| crystal | space group | system | theory | remark | result |
|---|---|---|---|---|---|
| bare Pt(111) slab | - | reaction HfCl4 → HfCl3* + Cl*, 1.07 nm² cell | r2SCAN+rVV10 | its electronic state is in doubt | Bader atomic charge of the Pt atom taking part in the reaction, at the transition state -0.34 e; Bader atomic charge of the Hf atom taking part in the reaction, at the transition state 2.29 e; Bader atomic charge of the Cl atom taking part in the reaction, at the transition state -0.38 e |
| ZnGaInO₄ | P2/m | antisite zinc on the indium sublattice, Ga and Zn ordered in rows, charge -1, on the In site with 6 O at 2.15 to 2.21 Å, atom: O with 1 Ga at 1.91 Å, 2 In at 2.18 to 2.20 Å and 1 Zn at 2.22 Å, 2.2 Å from the defect | r2SCAN ΔSCF | such values missed their lab check | O 1s XPS chemical shift vs. the equivalent site in the defect-free crystal -0.59 eV; ΔEB(O 1s) relative to the perfect-crystal O site average -0.69 eV; initial-state O 1s binding-energy shift with respect to the corresponding site in the pristine crystal -0.61 eV; final-state relaxation contribution to the O 1s BE shift from the perfect-lattice value at the same site 0.02 eV |
| β-Si₃N₄(0001) termination carrying 6.0 NH₂ + 6.0 NH per nm² | - | surface N atom (bonded to 2 H and Si, and to Hf of the adsorbate; 0.1 Å above the adsorbate-free surface's top heavy atom) beside the adsorbed product of the step N-Hf(NH2)(NEtMe)2* + NH3 → N-Hf(NH2)2(NEtMe)* + HNEtMe (earlier: Hf(NEtMe)4 binds at N-H and loses NEtMe as HNEtMe, then NH3 replaces the grafted group's NEtMe with NH2, releasing HNEtMe), coverage 0.67 per nm² | r2SCAN+rVV10 | the product may have lower forms | shortest N–H bond length 1.01 angstrom; maximum bond distance r_max(N–H) 1.02 angstrom; d_N-Si 1.76 angstrom; N(surface)-Hf(adsorbate) bond distance 2.59 angstrom |
| the gas-phase dissociative electron attachment e⁻ + GaF(OH) → Ga(OH) + F⁻ | - | - | PBE0-D3(BJ)//ωB97X-D3(BJ) | not checked against measurements | reaction threshold energy from thermochemistry at 0 K -0.04 eV |
| the gas-phase dissociative ionization e⁻ + InMe(OEt) → In(OEt) + CH3⁺ + 2 e⁻ | - | - | CCSD(T)//ωB97X-D3(BJ) | not checked against measurements | reaction threshold energy from thermochemistry at 0 K 10.40 eV |
| amorphous HfO₂ with 6.7 OH/nm² | - | reaction [C6H6N]* + HfI4 → I* + [C6H6N]HfI3 at a full inhibitor layer of aniline (bound by aniline + OH* → C6H6N* + H2O; 4.2 per nm²), 1.19 nm² cell, gas at 10 Pa | transition-state theory on optB88-vdW//r2SCAN+rVV10 | not checked against measurements; one patch of a glass that a learned potential made; with estimated vibrations | Arrhenius activation energy of the gaseous product's desorption step, 250 °C 1.02 eV; base-10 logarithm of the product desorption rate constant in s⁻¹ at 250 °C 9.8 |
| clean Si(001)-2×1 | - | band of the twist of SiH2 bonded to Cl and Si (one mode per cell) at the reacting site after the step SiH3Cl(g) → SiH2Cl* + H* (at the two atoms of one dimer (bare Si and bare Si)), 2.4 nm² cell | r2SCAN+rVV10 | the product may have lower forms | ν̃_harm 681 cm-1; harmonic frequency ω of the deuterated analog (D for H) 491 cm-1 |
| α-cristobalite SiO₂(101) surface with 4.9 single silanol groups per nm² | - | C atom (in a molecule with no bond to the surface; bonded to 2 H and 2 C; one of 2 alike) of intact adsorbed (benzene)(1,3-cyclohexadiene)ruthenium, coverage 0.61 per nm² | PBEsol ΔSCF on r2SCAN+rVV10 geometries | its lab check passed, but had no case like this | C 1s binding energy (referenced to the vacuum level of the adsorbate-free surface, calibrated to one measured line) 290.07 eV |